We ran ωB97M-V/SMD//B3LYP-D4 on Ge–Ge bond scission in GeH2(GeH3)-GeH3 (Ge cluster model) by aqueous HF2⁻ in the presence of NH4⁺ (extra explicit H2O: 3, etchant: 1 M and preassociated, path: direct, adduct-free, not the lowest found) (remark: this method missed its lab check; rough, as a constrained structure stands in for a saddle; ωB97M-V's barriers for Ge and SiGe are far above those from measured etch rates) and found that its Gibbs energy barrier at 25 °C (largest rise from the reactants or any minimum reached first) is 160.7 kJ/mol. We ran ωB97M-V/SMD//B3LYP-D4 on the aqueous cleavage of the Ge-Ge bond of GeH(GeH3)2-GeH3 (a cluster model of germanium) by water (3 further explicit waters, in pure water, direct path with no adduct) (remark: this method missed its lab check; rough, as its top isn't a saddle; ωB97M-V's barriers for Ge and SiGe are far above those from measured etch rates) and found that its Gibbs energy barrier at 25 °C (largest rise from the reactants or any minimum reached first) is 176.7 kJ/mol and its log10 of the Eyring rate per bond in s⁻¹ (25 °C, in pure water) is -18.2. When aqueous-phase B–O bond scission by HF + H3O⁺ in the B2O3 model cluster B(OH)2-OB(OH)2 (3 more waters included explicitly, 1 mol dm⁻³ etchant with its components already associated, proceeds associatively, not by the lowest path found) is calculated with LC-ωPBE-D3(BJ)/SMD//B3LYP-D4 (remark: this method missed its lab check), the Gibbs energy barrier at 25 °C (largest rise from the reactants or any minimum reached first) is 55.1 kJ/mol. We ran ωB97M-V/C-PCM//B3LYP-D4 on the aqueous cleavage of the Si-O bond of Si(CH2SiH3)(OH)2-OSiH3 (a cluster model of a low-k film or a silane's monolayer) by OH⁻ (3 further explicit waters, etchant at 1 mol/L, associative path) (remark: this method missed its lab check) and found that its Gibbs energy barrier at 25 °C (largest rise from the reactants or any minimum reached first) is 57.0 kJ/mol and its log10 of the Eyring rate per bond in s⁻¹ (25 °C, 1 mol/L of etchant) is 2.8. When the breaking of the B-O bond of [BF2(OH)-OH]⁻ with HF as the aqueous etchant (3 additional explicit water molecules, 1 M etchant, direct pathway without an adduct, not the lowest path found) is calculated with ωB97M-V/SMD//B3LYP-D4 (remark: this method missed its lab check), the Gibbs energy barrier at 25 °C (largest rise from the reactants or any minimum reached first) is 69.3 kJ/mol. When the aqueous cleavage of the Si-O bond of Si(OH)3-OB(OH)2 (a cluster model of borosilicate glass) by HF with H3O⁺ (3 further explicit waters, etchant at 1 mol/L, its parts already together, associative path) is calculated with r2SCAN-D4/SMD//B3LYP-D4 (remark: this method missed its lab check), the Gibbs energy barrier at 25 °C (largest rise from the reactants or any minimum reached first) is 53.3 kJ/mol and the log10 of the Eyring rate per bond in s⁻¹ (25 °C, 1 mol/L of preassociated etchant) is 3.5. We ran PBE0-D3(BJ)/SMD//B3LYP-D4 on the aqueous cleavage of the Si-F bond of Si(SiH3)3-F (a cluster model of silicon after a halogen's etch) by HO2⁻ (keeping its O-O bond) (3 additional explicit water molecules, 1 M etchant, associative pathway, not the lowest path found) (remark: this method missed its lab check; rough, as a constrained structure stands in for a saddle) and found that its Gibbs energy barrier at 25 °C (largest rise from the reactants or any minimum reached first) is 41.5 kJ/mol. We ran r2SCAN-D4/SMD//B3LYP-D4 on silicon–carbon bond scission by the HF2⁻ ion in water for SiC or SiCO modeled as the cluster Si(OH)3-CH2SiH3 (2 further explicit waters, etchant at 1 mol/L, an alternative to the lowest path found, dissociative path) (remark: this method missed its lab check) and found that its Gibbs energy barrier at 25 °C (largest rise from the reactants or any minimum reached first) is 154.4 kJ/mol. We ran PBE0-D3(BJ)/SMD//B3LYP-D4 on Ge–Si hydrolysis (cluster: GeH3-SiH3, model for: SiGe, reagent and solvent: water) (3 additional explicit water molecules, pure water, direct pathway without an adduct, not the lowest path found) (remark: this method missed its lab check; ωB97M-V's barriers for Ge and SiGe are far above those from measured etch rates) and found that its Gibbs energy barrier at 25 °C (largest rise from the reactants or any minimum reached first) is 191.2 kJ/mol. When HF-induced Si–N scission of Si(OSiH3)3-NHSiH3 (SiON cluster model) in water (explicit solvation by 3 further H2O, 1 mol dm⁻³ etchant, by an associative mechanism) is calculated with ωB97M-V/C-PCM//B3LYP-D4 (remark: this method missed its lab check; ωB97M-V's Si-N barriers are far below those from measured etch rates), the Gibbs energy barrier at 25 °C (largest rise from the reactants or any minimum reached first) is 66.1 kJ/mol and the log10 of the Eyring rate per bond in s⁻¹ (25 °C, 1 mol/L of etchant) is 1.2. We ran ωB97M-V/C-PCM//B3LYP-D4 on the aqueous cleavage of the Si-Si bond of SiF-Si under the dimer of a nine-atom cage cut from Si(100) and capped with H (a cluster model of silicon) by water (neat H₂O, direct path not via an adduct, 3 added explicit H₂O) (remark: this method missed its lab check; a structure keeps a stray imaginary mode; the vibrations don't confirm a saddle; a lower path may exist) and found that its Gibbs energy barrier at 25 °C (largest rise from the reactants or any minimum reached first) is 109.5 kJ/mol and its log10 of the Eyring rate per bond in s⁻¹ (25 °C, in pure water) is -6.4. When F⁻ attack on a B(OH)2-NHSiH3 cluster representing SiBN with B–N bond rupture in aqueous medium (explicit solvation by 3 further H2O, 1 mol dm⁻³ etchant, by an associative mechanism) is calculated with ωB97M-V/C-PCM//B3LYP-D4 (remark: this method missed its lab check), the Gibbs energy barrier at 25 °C (largest rise from the reactants or any minimum reached first) is 75.4 kJ/mol and the log10 of the Eyring rate per bond in s⁻¹ (25 °C, 1 mol/L of etchant) is -0.4. We ran PBE0-D3(BJ)/SMD//B3LYP-D4 on the aqueous cleavage of the Si-N bond of Si(NH2)(OH)2-NHSiH3 (a cluster model of silicon nitride) by water (helped by H3PO4) (3 further explicit waters, etchant at 1 mol/L, associative path) (remark: this method missed its lab check; probably overstates the barrier, as another protonated group would leave first; ωB97M-V's Si-N barriers are far below those from measured etch rates) and found that its Gibbs energy barrier at 25 °C (largest rise from the reactants or any minimum reached first, even off the path) is 46.9 kJ/mol and its log10 of the Eyring rate per bond in s⁻¹ (25 °C, 1 mol/L of etchant) is 4.6. We ran ωB97M-V/SMD//B3LYP-D4 on the aqueous cleavage of the Si-N bond of Si(NH2)2F-NHSiH3 (a cluster model of silicon nitride) by HF2⁻ (4 further explicit waters, etchant at 1 mol/L, an alternative to the lowest path found, associative path) (remark: this method missed its lab check; ωB97M-V's Si-N barriers are far below those from measured etch rates) and found that its Gibbs energy barrier at 25 °C (largest rise from the reactants or any minimum reached first) is 56.9 kJ/mol. When the reaction of the OH⁻ anion with Si(OH)2F–OSiH3 (model compound for SiO2) that cleaves the Si–O linkage in water (3 additional explicit water molecules, 1 M etchant, associative pathway, not the lowest path found) is calculated with DLPNO-CCSD(T)/CBS//B3LYP-D4 plus ωB97M-V/SMD solvation (remark: this method missed its lab check), the Gibbs energy barrier at 25 °C (largest rise from the reactants or any minimum reached first) is 67.1 kJ/mol. We ran r2SCAN-D4/SMD//B3LYP-D4 on aqueous Si-Cl bond hydrolysis in the halogen-etched Si model cluster Si(SiH3)3-Cl (microsolvated by 3 additional waters, in pure water, associative channel) (remark: this method missed its lab check) and found that its Gibbs energy barrier at 25 °C (largest rise from the reactants or any minimum reached first) is 27.2 kJ/mol and its log10 of the Eyring rate per bond in s⁻¹ (25 °C, in pure water) is 8.0. When the reaction of the HF2⁻ anion with SiF3–OSi(OH)F2 (model compound for SiO2) that cleaves the Si–O linkage in water (3 additional explicit water molecules, 1 M etchant, associative pathway, not the lowest path found) is calculated with LC-ωPBE-D3(BJ)/SMD//B3LYP-D4 (remark: this method missed its lab check; rough, as a constrained structure stands in for a saddle), the Gibbs energy barrier at 25 °C (largest rise from the reactants or any minimum reached first) is 33.2 kJ/mol. We ran r2SCAN-D4/SMD//B3LYP-D4 on the aqueous cleavage of the Si-Si bond of SiH2(OH)-SiH2OH (a cluster model of silicon) by F⁻ (3 further explicit waters, etchant at 1 mol/L, an alternative to the lowest path found, associative path) (remark: this method missed its lab check) and found that its Gibbs energy barrier at 25 °C (largest rise from the reactants or any minimum reached first) is 73.4 kJ/mol. When the oxidative attack of aqueous H2SO5 on the Si–C bond of the SiF3-CH3 cluster used to model a low-κ organosilicate (3 further explicit waters, etchant at 1 mol/L, its parts already together, an alternative to the lowest path found, one-step oxidation) is calculated with LC-ωPBE-D3(BJ)/SMD//B3LYP-D4 (remark: this method missed its lab check), the Gibbs energy barrier at 25 °C (largest rise from the reactants or any minimum reached first) is 189.6 kJ/mol. When the aqueous cleavage of the Si-H bond of Si(AsH2)(SiH3)(OH)-H (a cluster model of silicon with arsenic) by OH⁻ (3 further explicit waters, etchant at 1 mol/L, an alternative to the lowest path found, associative path) is calculated with ωB97M-V/C-PCM//B3LYP-D4 (remark: this method missed its lab check), the Gibbs energy barrier at 25 °C (largest rise from the reactants or any minimum reached first) is 53.4 kJ/mol. When Si–O hydrolysis (cluster: Si(OH)3-OSiH3, model for: SiO2, reagent and solvent: water) (microsolvated by 3 additional waters, in pure water, associative channel) is calculated with PBE0-D3(BJ)/SMD//B3LYP-D4 (remark: this method missed its lab check), the Gibbs energy barrier at 25 °C (largest rise from the reactants or any minimum reached first) is 79.7 kJ/mol and the log10 of the Eyring rate per bond in s⁻¹ (25 °C, in pure water) is -1.2. We ran ωB97M-V/C-PCM//B3LYP-D4 on the aqueous cleavage of the Si-H bond of Si(SiH3)F2-H (a cluster model of silicon) by water (3 further explicit waters, in pure water, associative path) (remark: this method missed its lab check) and found that its Gibbs energy barrier at 25 °C (largest rise from the reactants or any minimum reached first) is 70.1 kJ/mol and its log10 of the Eyring rate per bond in s⁻¹ (25 °C, in pure water) is 0.5. When aqueous Si–O scission in a Si(OH)F2-OSiH3 cluster used to model SiO2 (H2O as the attacking species, H2PO4⁻ as the assisting anion) (3 additional explicit water molecules, 1 M etchant, associative pathway, not the lowest path found) is calculated with ωB97M-V/SMD//B3LYP-D4 (remark: this method missed its lab check), the Gibbs energy barrier at 25 °C (largest rise from the reactants or any minimum reached first) is 37.8 kJ/mol. When hydrolytic Si–N scission by liquid H2O in a Si(NH2)3-NHSi(OH)3 cluster representing silicon nitride (competing associative path, not the lowest found, 3 extra explicit waters, pure water) is calculated with ωB97M-V/SMD//B3LYP-D4 (remark: this method missed its lab check; ωB97M-V's Si-N barriers are far below those from measured etch rates), the Gibbs energy barrier at 25 °C (largest rise from the reactants or any minimum reached first) is 65.6 kJ/mol.